Simulation summary

| formula | space group | system | functional | remark | E_vac − EF [eV] |
|---|---|---|---|---|---|
| Fe2AlSi | P4/mmm | (110) surface, 3.9 Å film | HISS | - | 4.5 |
| Sc₅GeTe₅(100) slab | #12 | 18.1 Å film | r2SCAN+SOC | - | 4.0 |
| MgZr₃Co₂(110) slab | #123 | 4.3 Å film | GGA-PBEsol | - | 3.6 |
| IrPt(001) slab | #141 | 7.8 Å film | DFT-LDA | - | 5.7 |
| NbPtCu | P-6m2 | (11-20) surface, 8.6 Å film | GGA-PBEsol | - | 4.8 |
| PtCuAl(11-20) slab | #164 | 4.2 Å film | r²SCAN | - | 4.8 |
| Ta₃C₂(10-11) slab | #167 | 9.0 Å film | HSE03 | - | 3.6 |
| TiSiGe(010) slab | #43 | 4.3 Å film | r²SCAN | - | 4.2 |
| Zr₄PtSi(101) slab | #124 | 4.2 Å film | WC | - | 3.4 |
| LaRuSi₂(010) slab | #11 | 8.2 Å film | rev-vdW-DF2 | - | 3.8 |
| Ba₂NiGe(11-20) slab | #160 | 6.4 Å film | GGA-PBEsol | - | 2.6 |
| V₈Pt(101) slab | #139 | 8.6 Å film | HSE | - | 3.8 |
| IrCo₃Ni(11-20) slab | #160 | 3.8 Å film | DFT-LDA | - | 4.4 |
| Ti₆SnSb₂(10-10) slab | #189 | 18.6 Å film | HISS | - | 3.8 |
| delta-Pd2Al3 | P-3m1 | (10-10) surface, 14.6 Å film | r2SCAN+rVV10 | - | 4.6 |
| V4W5 | C2/m | (010) surface, 4.3 Å film | GGA-PBEsol | - | 4.8 |
| PdNi₄ | - | (110) film, about 8 Å thick ({210} on the underlying cubic axes), with Fe for the outermost Ni | DFT-LDA | - | 3.9 |
| Ni₈Sn₂Sb(001) slab | #71 | 5.5 Å film | GGA-PBEsol | - | 4.6 |
| Y₂ScCu₃(101) slab | #123 | 12.7 Å film | HSE | - | 3.3 |
| Hf₃NbCN₂(100) slab | #107 | 11.2 Å film | r2SCAN+SOC | - | 3.1 |
| Sr₂PdAl(11-20) slab | #160 | 13.1 Å film | SG4 | - | 2.8 |
| RuNi₂Cu₂Al₅ | - | (110) film, about 8 Å thick (on the ordered crystal's own axes), with Ti for the outermost Al | HSE | - | 4.3 |
| TaNbSn | I4mm | (110) surface, 12.4 Å film | DFT-LDA | - | 4.7 |
| Y₆AuAg₅(001) slab | #10 | 22.8 Å film | r²SCAN | - | 3.4 |
| MgY2Ag | - | (110) film, about 10 Å thick, with Au for the outermost Ag | GGA-PBEsol | - | 3.6 |
| ScIrCoGa(110) slab | #216 | 10.7 Å film | BEEF-vdW | - | 4.3 |
| Ti₂RhSi₂(100) slab | #127 | 9.1 Å film | DFT-LDA | - | 4.4 |
| Rh₃Si(101) slab | #140 | 4.3 Å film | HSEsol | - | 5.0 |
| MoRu6 | C2/m | (001) surface, 11.9 Å film | HSE | - | 4.2 |
| NbFe₄B₂(100) slab | #65 | 8.4 Å film | r²SCAN | doubtful | 4.5 |
| PtGaSi(100) slab | #129 | 10.3 Å film | r²SCAN | - | 4.8 |
| Ca₄Sb₂N(100) slab | #139 | 7.1 Å film | DFT-LDA | - | 3.6 |